Task: estimate the r2SCAN-D4//ωB97X-D3(BJ) result for Br-atom loss on electron ionization of gaseous FeBr2(CO) (products: FeBr(CO)⁺ + Br + 2 e⁻) (remark: not checked against measurements).
Answer: thermochemical threshold energy at 0 K 11.32 eV

Q: What does ωB97M-V//ωB97X-D3(BJ) give for the gas-phase dissociative ionization e⁻ + GeBr3I → GeBr3 + I⁺ + 2 e⁻ (remark: not checked against measurements)?
A: The thermochemical threshold energy at 0 K is 12.63 eV.

Task: estimate the PBE0-D3(BJ)//ωB97X-D3(BJ) result for PS⁻ formation by electron attachment to gas-phase PS2 with loss of a neutral sulfur atom (remark: not checked against measurements).
Answer: thermochemical threshold energy at 0 K 1.70 eV

Q: What does r2SCAN-D4//ωB97X-D3(BJ) give for MnCl2⁻ formation by electron attachment to gas-phase MnOCl2 with loss of a neutral oxygen atom (remark: not checked against measurements)?
A: The thermochemical threshold energy at 0 K is 1.96 eV.

Q: What does PBE0-D3(BJ)//ωB97X-D3(BJ) give for BiF⁻ formation by electron attachment to gas-phase BiOF with loss of a neutral oxygen atom (remark: not checked against measurements)?
A: The thermochemical threshold energy at 0 K is 2.03 eV.

Q: What does CCSD(T)//ωB97X-D3(BJ) give for the gas-phase dissociative ionization e⁻ + SiMe3(NH2) → SiMe3 + NH2⁺ + 2 e⁻ (remark: not checked against measurements)?
A: The thermochemical threshold energy at 0 K is 15.77 eV.

Q: What does r2SCAN-D4//ωB97X-D3(BJ) give for the gas-phase ion-pair formation e⁻ + SiF3(dmp) → SiF2(dmp)⁺ + F⁻ + e⁻ (dmp: 3-dimethylaminopropyl) (remark: not checked against measurements)?
A: The thermochemical threshold energy at 0 K is 7.99 eV.

Q: What does r2SCAN-D4//ωB97X-D3(BJ) give for the gas-phase dissociative electron attachment e⁻ + TaF5(OMe2) → TaF4(OMe2)⁻ (as loosely held pieces) + F (remark: not checked against measurements)?
A: The thermochemical threshold energy at 0 K is 5.29 eV.

Task: estimate the PBE0-D3(BJ)//ωB97X-D3(BJ) result for the gas-phase dissociative electron attachment e⁻ + SiH3(NEt2) → SiH2(NEt2) + H⁻ (remark: not checked against measurements).
Answer: thermochemical threshold energy at 0 K 2.97 eV

Q: What does B2GP-PLYP-D3(BJ)//ωB97X-D3(BJ) give for the gas-phase dissociative electron attachment e⁻ + InMe2Cl → InMe2⁻ + Cl (remark: not checked against measurements)?
A: The thermochemical threshold energy at 0 K is 3.06 eV.

Task: estimate the B2GP-PLYP-D3(BJ)//ωB97X-D3(BJ) result for the gas-phase dissociative ionization e⁻ + CoCp(PH3) → Co(PH3)⁺ + Cp + 2 e⁻ (remark: not checked against measurements).
Answer: thermochemical threshold energy at 0 K 9.83 eV

Task: estimate the PBE0-D3(BJ)//ωB97X-D3(BJ) result for the gas-phase dissociative ionization e⁻ + Nb(NtBu)F3 → Nb(NtBu)F2 + F⁺ + 2 e⁻ (remark: not checked against measurements).
Answer: thermochemical threshold energy at 0 K 23.50 eV